First-principles data

With r²SCAN, we obtain for the 11 O atoms (those within 4 Å of the defect) at interstitial H (charge -1; as H on metal; nearest metals Ga at 1.6 Å, Zn at 1.9 Å, Ga at 2.5 Å, Zn at 3.2 Å and Zn at 3.5 Å) in amorphous In-Ga-Zn oxide (In:Ga:Zn = 1:3:6) (remark: not checked against measurements; a learned potential made the glass; usually not the lowest form at this charge; without the cell's charged background, about 0.2 eV higher per unit of positive charge) a mean O 1s ΔBE (initial state, same atoms, defective minus defect-free) of -0.28 eV. With transition-state theory on optB88-vdW//r2SCAN+rVV10, we obtain for bis(ethylbenzene)molybdenum adsorbed on a full inhibitor layer of ethanol (bound by EtOH + OH* → C2H5O* + H2O; 5.4 per nm²) on amorphous Al2O3 with 7.2 OH per nm² (1.11 nm² cell) (remark: not checked against measurements; crowded by its periodic images; one patch of a glass that a learned potential made; the slab has a lower form; with estimated vibrations) an activation energy of non-dissociative desorption at 250 °C (Arrhenius) of 0.88 eV, a common logarithm of k_des in s⁻¹ for the molecularly adsorbed species leaving intact at 150 °C of 7.9, a common logarithm of k_des in s⁻¹ for the molecularly adsorbed species leaving intact at 250 °C of 10.0 and a common logarithm of k_des in s⁻¹ for the molecularly adsorbed species leaving intact at 350 °C of 11.3. Calculations on single Mo atom on suspended single-layer 1H-MoS2 with one V_S in the top face (adsorbed from above, 80-atom sheet supercell) with HSE06+rVV10 on r2SCAN+rVV10 geometries yield an energy of the highest occupied state referenced to the atom-side vacuum level of -5.99 eV and a lowest unoccupied eigenvalue aligned to the electrostatic vacuum potential on the atom's side of -4.42 eV. With ωB97M(2)//PBE0-D3(BJ), we obtain for the gas-phase reaction InMe2Cl + NH3 → InMeCl(NH2) + CH4 (remark: not checked against measurements) a reaction enthalpy at 298 K of -32.7 kJ/mol. With HSE06, we obtain for Cd-site Y (Y(Cd)) in hexagonal CdSe (remark: a further charge may be stable; this method missed its lab check) a highest stable defect charge state of 1 e and a lowest stable charge state of 0.00 e. With harmonic transition-state theory on RPBE//rev-vdW-DF2, we obtain for bond scission in adsorbed NCCN to give 2 CN* on Ru(10-15) a log10(kf/s⁻¹) at 200 °C of 12.5, a log10(kf/s⁻¹) at 300 °C of 12.7, a log10(kf/s⁻¹) at 400 °C of 12.9 and a log10(k_rev/s⁻¹) at 300 °C, per site at unit coverages of -5.9. With r2SCAN + Boltzmann transport with a constant mean free path, we obtain for C15 LaRh2 [Fd-3m] (r²SCAN geometry) (remark: this method missed its lab check) a 295 K Hall concentration (unsigned, from the mean Hall coefficient) of 2.63 ×10²² cm⁻³ and a Hall-effect mobility at 295 K per nm of carrier mean free path of 1.33 cm2/V·s. Calculations on slip by 1/3[1-100] on the (0001) plane in SiC [P6_3mc] (6H polytype, glide set, p = 10×10²⁰ cm⁻³ (free holes)) with r²SCAN yield a slip vector magnitude of 1.777 Å. With r2SCAN+rVV10, we obtain for the reaction HfCp(NMe2)3 → C11H22HfN3* + H* (by C-H scission; HfCp(NMe2)3 = (cyclopentadienyl)tris(dimethylamido)hafnium) at a full inhibitor layer of iodoethane (bound by EtI → C2H4* + I* + ½ H2; 2.7 per nm²) on bare W(110) (1.48 nm² cell) (remark: an unconfirmed saddle; the inhibitors move aside, over an unknown barrier) a TS bond length of the reacting C–H pair of 2.19 Å, a TS bond length of the reacting H–W pair of 1.84 Å and a TS bond length of the reacting C–W pair of 3.30 Å. Calculations on an O atom (neighbours Ga at 1.85 Å (which has 5 O), In at 2.13 Å (5 O), In at 2.20 Å (5 O), In at 2.21 Å (6 O); 2.43 Å from the defect) at interstitial H (charge -1; as H on metal; nearest metals In at 2.0 Å, In at 2.0 Å, In at 2.5 Å, In at 3.0 Å and Zn at 3.1 Å) in a-InGaZnO (In:Ga:Zn = 10:1:1) with r²SCAN (remark: not checked against measurements; a learned potential made the glass; usually not the lowest form at this charge; without the cell's charged background, about 0.2 eV higher per unit of positive charge; with the core hole its sign may differ) yield an initial-state O 1s core-level binding energy shift relative to the O average in the defect-free film of -0.20 eV and a defect-induced initial-state shift in the O 1s binding energy of the same atom of -0.42 eV. With r2SCAN molecular dynamics, we obtain for a PKA on the Si sublattice of SiO2 (α-quartz structure, bonded to 4 O, 180-atom cell at 0 K, kicked about 3° off the line of one of its bonds, away from that neighbour, 66° from pointing at a bonded neighbour, 68° from the c axis, on a line that passes 1.4 Å from the Si atom 4.7 Å ahead) (remark: not checked against measurements) a stored energy of the relaxed damage for a recoil energy of 39.1 eV of 7.46 eV and a stored energy of the relaxed damage for a recoil energy of 42.8 eV of 16.11 eV. Calculations on a two-atom system of uncharged B and As in free space (unrestricted formalism, lowest electronic state obtained) with scalar-relativistic r2SCAN yield a net number of unpaired electrons at 1.5 Å of 0.00 and a net number of unpaired electrons at 1.6 Å of 2. With r2SCAN-D4/SMD//B3LYP-D4 with 12 explicit outer waters, we obtain for the reaction of [Zn(H2O)6]²⁺ with HO2⁻ in water to give [Zn(HO2)(H2O)5]⁺ and H2O (ligand, in any protonation state: peroxide) (remark: the same calculation in ωB97M-V/SMD missed its lab check; the method's mean absolute error on like measurements is 1.9 log units) a log₁₀ K_bind (25 °C) of 4.0. With r2SCAN+rVV10, we obtain for the reaction Si-O + H2 → Si-H + H-O of one molecule with one Si-O bond in FSG dielectric (SiOF) with [F] = 7 at.% (Si36F8O68) (site selected as typical, Si–O distance 1.62 Å, first shell of 4 O for the attacked Si and 2 Si for the leaving O, Si–O–Si = 142°) (remark: this method missed its lab check on reaction energies; the glass is a bond-switching model) a Gibbs energy of reaction ΔrG (25 °C, all partial pressures 1 bar) of 1.70 eV, a Gibbs energy of reaction ΔrG (400 °C, all partial pressures 1 bar) of 2.16 eV and a Gibbs energy of reaction ΔrG (900 °C, all partial pressures 1 bar) of 2.77 eV. Calculations on CH3CH(CH2)CH3* dissociation to CH3C(CH2)CH3* + H* on the CoAl(110) surface exposing both Al and Co with r2SCAN+rVV10//rev-vdW-DF2 (remark: not checked against measurements; the slab's lower magnetic state isn't used) yield a ΔE_rxn (species adsorbed separately) of -0.73 eV. Calculations on the reaction SiBr4* → SiBr3* + Br* on Mo(321) with rev-vdW-DF2 (remark: this method missed its lab check; it probably has a faster way to split; no saddle, as the path falls straight to the products; a reactant or product has no intact minimum) yield an energy of the highest point on the proposed path relative to the gas-phase reactant of -2.51 eV. With scalar-relativistic r2SCAN, we obtain for a two-atom system of uncharged H and Cd in free space (lowest state found, referenced to the free atoms) (remark: not checked against measurements) an interaction energy at a separation of 0.6 Å of 61.58 eV, an interaction energy at a separation of 0.7 Å of 36.06 eV, an interaction energy at a separation of 0.8 Å of 21.79 eV, an interaction energy at a separation of 0.9 Å of 13.22 eV, an interaction energy at a separation of 1 Å of 7.852 eV and an interaction energy at a separation of 1.1 Å of 4.406 eV. Calculations on an O vacancy with 2 N in place of 2 O beside it near the interface of amorphous SiO2 on amorphous InGaZnO4 (1.3 Å into the amorphous InGaZnO4 from interface 1) with HSE06 (remark: one site in one model) yield a net spin moment of the cell at charge -1 of 1 μB and a largest atomic Hirshfeld spin population, on Ga, charge state -1 of 0.30 μB. With B2GP-PLYP-D3(BJ)//ωB97X-D3(BJ), we obtain for the gas-phase dissociative electron attachment e⁻ + CH2FCH=CH2 → C2H3 + CH2F⁻ (parent molecule: 3-fluoropropene) (remark: not checked against measurements) a thermodynamic threshold energy at 0 K of 4.17 eV. With r2SCAN-D4//ωB97X-D3(BJ), we obtain for gas-phase dissociative attachment (e + Lu(OH)2 → OH⁻ + Lu(OH)) (remark: not checked against measurements) a thermodynamic threshold energy at 0 K of 3.18 eV. With PBE0-D3(BJ)//ωB97X-D3(BJ) (ωB97X-V for some structures), we obtain for the reactant complex of the gas-phase oxidative addition Ni(CO)3 + CH3CH2I → Ni(C2H5)I(CO)3 (singlet) (remark: not checked against measurements) a H(298 K) − ΣH(free reactants, 298 K) of -48.9 kJ/mol. With r2SCAN on HSE06 geometries, we obtain for a vacancy of O next to a vacancy of Zr in monoclinic ZrO2 [P21/c] (charge -3, spin 1/2, on the O site with 3 Zr at a mean 2.09 Å, about C1 symmetry, nucleus: Zr with 6 O at 2.04 to 2.26 Å, with the most spin) (remark: hardly checked against measurements for such a metal; the orbital term is left out, and may be large; the isotropic part lacks core polarization; in a test radical the isotropic part was over 25% off the all-electron value) a b(⁹¹Zr) (axial hf coupling, A∥ = a + 2b) of -14.5 MHz. With RPBE on r2SCAN geometries, we obtain for Rh on Ir's site in amorphous Ir45Ta55 (mean over sites) (remark: not checked against measurements; a learned potential made the glass; only 2 sites gave a value) a substitutional energy with respect to bulk rhodium and bulk iridium of 0.12 eV. Calculations on a neutral N atom on Si's site in H-passivated Si(001)-2×1 (2.36 nm² supercell) with HSE06-D3(BJ)//r2SCAN+rVV10 (remark: includes a rearrangement of the surface; its electronic state is in doubt; its k-points omit Γ, so the gap may be too wide) yield a theoretical gap of the thin slab with its surface states (with N in the top atomic layer) of 0.37 eV, a highest occupied level of the slab (with N in the top atomic layer, relative to vacuum) of -3.78 eV and a lowest unoccupied level of the slab (with N in the top atomic layer, relative to vacuum) of -3.41 eV.